DFT results

| crystal | case | method | remark | quadrupole coupling C_Q of ²H [MHz] | field-gradient asymmetry η |
|---|---|---|---|---|---|
| amorphous Ga-Zn oxide (Ga:Zn = 5:1) | H atom (of a hydroxyl; nearest O at 0.982 and 1.88 Å; its O has Ga at 1.90 Å (which has 4 O), Ga at 2.04 Å (5 O)) at interstitial H (charge +1; as a hydroxyl; nearest metals Ga at 2.3 Å, Ga at 2.4 Å, Ga at 2.6 Å, Zn at 2.6 Å and Ga at 3.1 Å) | r2SCAN | such values missed their lab check, which had only other elements; a learned potential made the glass | 0.240 | 0.10 |
| amorphous In-Zn-O with In:Zn = 1:3 | H atom (of a hydroxyl; nearest O at 0.969 and 2.70 Å; its O has Zn at 1.97 Å (which has 4 O), Zn at 2.07 Å (4 O), In at 2.27 Å (5 O)) at interstitial H (charge +1; as a hydroxyl; nearest metals Zn at 2.4 Å, Zn at 2.5 Å, Zn at 2.7 Å, In at 2.8 Å and Zn at 3.0 Å) | LAK on r2SCAN geometries | such values missed their lab check, which had only other elements; a learned potential made the glass | 0.297 | 0.03 |
| amorphous indium gallium zinc oxide with an atomic ratio of In:Ga:Zn = 3:2:1 | H atom (neighbours Ga at 1.63 Å (which has 4 O), Zn at 2.25 Å (4 O), In at 2.42 Å (5 O); nearest O at 2.46 and 2.52 Å) at an O vacancy holding one H (charge -1; as H on metal; the missing O was bonded to 2 In, 1 Ga and 1 Zn; nearest metals Ga at 1.9 Å, Zn at 2.1 Å, In at 2.2 Å, In at 2.4 Å and In at 3.6 Å) | r2SCAN | such values missed their lab check, which had only other elements; a learned potential made the glass; it may ionize in a larger cell; metals trap two of the electrons, and in HSE06 such forms are almost never as stable as charge +1 | 0.062 | 0.11 |
| amorphous indium gallium zinc oxide with an atomic ratio of In:Ga:Zn = 2:3:1 | H atom (of a hydroxyl; nearest O at 0.989 and 1.81 Å; its O has In at 2.22 Å (which has 6 O), In at 2.23 Å (6 O), In at 2.27 Å (6 O)) at interstitial H (charge -1; as a hydroxyl; nearest metals In at 2.6 Å, In at 2.7 Å, In at 2.7 Å, In at 2.8 Å and In at 2.9 Å) | HSE06 on r2SCAN geometries | such values missed their lab check, which had only other elements; a learned potential made the glass; it may ionize in a larger cell; metals trap two of the electrons, and in HSE06 such forms are almost never as stable as charge +1; includes a lasting rearrangement of the glass | 0.221 | 0.03 |
| amorphous In-Zn oxide (In:Zn = 2:1) | H atom (neighbours In at 1.79 Å (which has 4 O), Zn at 1.81 Å (4 O); nearest O at 2.48 and 2.73 Å) at an O vacancy holding one H (charge +1; as H on metal; the missing O was bonded to 2 In and 1 Zn; nearest metals Zn at 1.8 Å, In at 2.1 Å, In at 2.6 Å, In at 3.7 Å and Zn at 3.8 Å) | HSE06 on r2SCAN geometries | such values missed their lab check, which had only other elements; a learned potential made the glass; includes a lasting rearrangement of the glass | 0.063 | 0.35 |
| amorphous Ga-Zn-O with Ga:Zn = 1:1 | H atom (of a hydroxyl; nearest O at 0.984 and 1.69 Å; its O has Ga at 1.93 Å (which has 5 O), Zn at 2.04 Å (5 O)) at interstitial H (charge -1; as a hydroxyl; nearest metals Zn at 2.6 Å, Ga at 2.6 Å, Zn at 2.7 Å, Zn at 2.8 Å and Ga at 2.9 Å) | LAK on r2SCAN geometries | such values missed their lab check, which had only other elements; a learned potential made the glass; metals trap two of the electrons | 0.227 | 0.05 |
| amorphous In-Zn-O with In:Zn = 1:2 | H atom (neighbours Zn at 1.65 Å (which has 3 O), In at 1.95 Å (5 O); nearest O at 2.64 and 2.67 Å) at interstitial H (charge -1; as H on metal; nearest metals Zn at 1.7 Å, In at 2.0 Å, Zn at 2.7 Å, In at 2.8 Å and Zn at 2.9 Å) | HSE06 on r2SCAN geometries | such values missed their lab check, which had only other elements; a learned potential made the glass; usually not the lowest form at this charge; includes a lasting rearrangement of the glass | 0.072 | 0.06 |
| amorphous Ga-Zn oxide (Ga:Zn = 1:2) | H atom (of a hydroxyl; nearest O at 0.968 and 2.71 Å; its O has Zn at 2.06 Å (which has 4 O), Zn at 2.08 Å (4 O), Zn at 2.08 Å (4 O)) at interstitial H (charge -1; as a hydroxyl; nearest metals Zn at 2.4 Å, Zn at 2.6 Å, Zn at 2.6 Å, Zn at 2.6 Å and Zn at 2.7 Å) | r2SCAN | such values missed their lab check, which had only other elements; a learned potential made the glass; metals trap two of the electrons, and in HSE06 such forms are almost never as stable as charge +1; includes a lasting rearrangement of the glass | 0.294 | 0.04 |